formula; symmetry; case; functional; remark; result
dipalladium silicide; Fm-3m, #225; -; r²SCAN; -; "density of states within about 0.2 eV of the Fermi energy 0.571 states/eV per atom; mean Fermi velocity ⟨vF⟩ 5.901 10⁵ m/s"
Al3Cr; I4/mmm, #139; -; PBEsol; not the ground state; "density of states within about 0.2 eV of the Fermi energy 0.484 states/eV per atom; spin polarization P close to the Fermi level 18.17 %; highest spin magnetic moment among all atomic sites 2.114 μB"
VCoTi2Si2; R3m, #160; -; WC; -; "density of states within about 0.2 eV of the Fermi energy 0.575 states/eV per atom; spin polarization P close to the Fermi level -2.25 %; highest spin magnetic moment among all atomic sites 1.132 μB"
Al3RhCu2; P4/mmm, #123; -; BEEF-vdW; -; density of states within about 0.2 eV of the Fermi energy 0.360 states/eV per atom
NiCu3Pd4Mn; Fmm2, #42; pressure: 6 GPa; PBEsol; -; "density of states within about 0.2 eV of the Fermi energy 0.635 states/eV per atom; spin polarization P close to the Fermi level -2.03 %; highest spin magnetic moment among all atomic sites 3.491 μB"
AlCu2AuMg4; C2/m, #12; under +2.25% shear between [100] and [010]; PBEsol; -; "density of states within about 0.2 eV of the Fermi energy 0.285 states/eV per atom; E_strained − E_unstrained 0.962 meV atom⁻¹; shearing stress (τ) 0.840 GPa"
Pd2Ge3; P63/mmc; -; PBEsol; -; density of states within about 0.2 eV of the Fermi energy 0.350 states/eV per atom
Mn5VTa4; P4/mmm, #123; +2% (001) biaxial strain; HSE06; -; "density of states within about 0.2 eV of the Fermi energy 0.190 states/eV per atom; E_strained − E_unstrained 19.54 meV atom⁻¹; average of the two in-plane principal stresses (tension taken as positive) 10.97 GPa"
Mo2Ti2CN; Imm2, #44; -4.5% (100) biaxial strain; optB88-vdW; -; "density of states within about 0.2 eV of the Fermi energy 0.739 states/eV per atom; E_strained − E_unstrained 49.66 meV atom⁻¹; average of the two in-plane principal stresses (tension taken as positive) -16.81 GPa"
Ga2Fe5Si; I4/mmm, #139; -1.5% (001) biaxial strain; r²SCAN; -; "density of states within about 0.2 eV of the Fermi energy 1.028 states/eV per atom; spin polarization P close to the Fermi level -45.72 %; highest spin magnetic moment among all atomic sites 2.560 μB"
GaNiPdTi; F-43m, #216; -; LDA; -; "density of states within about 0.2 eV of the Fermi energy 0.807 states/eV per atom; mean Fermi velocity ⟨vF⟩ 2.811 10⁵ m/s"
Al2PtZn2IrMn2; P-4m2, #115; -; PBEsol; -; "density of states within about 0.2 eV of the Fermi energy 0.252 states/eV per atom; spin polarization P close to the Fermi level 53.60 %; highest spin magnetic moment among all atomic sites 3.277 μB"
ZrSn2Se5Te; P3m1, #156; -; LDA; -; density of states within about 0.2 eV of the Fermi energy 0.173 states/eV per atom
Sc3TaCo4; P4/mmm; -2% biaxial strain in the (001) plane; OFR2; -; density of states within about 0.2 eV of the Fermi energy 0.734 states/eV per atom
ordered Mg0.5Zn0.5CuO2; Pmm2, #25; -; r2SCAN+D3(BJ); -; density of states within about 0.2 eV of the Fermi energy 0.283 states/eV per atom
NiMnSeS; Pmm2, #25; +2% axial strain in the [010] direction; rev-vdW-DF2; -; "density of states within about 0.2 eV of the Fermi energy 0.602 states/eV per atom; mean Fermi velocity ⟨vF⟩ 2.835 10⁵ m/s; E_strained − E_unstrained 2.628 meV atom⁻¹; σ_uniaxial (tensile > 0) 2.497 GPa"